Computed values

When ScHf(CN2)2N (P21/m) is calculated with r2SCAN+rVV10, the magnetic moment is 0.0 μB/atom. We ran r²SCAN on the (201) surface plane of safflorite (cobalt diarsenide) (Pnnm) (spin polarisation off) and found that its work function is 4.9 eV. When monoclinic CuGaAl₂O₅ (C2/m) is calculated with r²SCAN, the magnetic moment is 0.0 μB/atom. When orthorhombic gadolinium pyrosilicate (Pnma) is calculated with r²SCAN (remark: the magnetic order is undecided), the largest atomic moment is 6.85 μB, the magnetisation is 0.00 T and the lead of parallel spins over the best other order is -1 meV per magnetic atom.